| Formula | Symmetry | System | Theory | Maximum minus minimum axial CTE (300–1600 K, uMLIP MD) [ppm/K] |
|---|---|---|---|---|
| KYBe₄N₄ | No. 140 | temperature: 1600 | PET-MAD | 31.6 |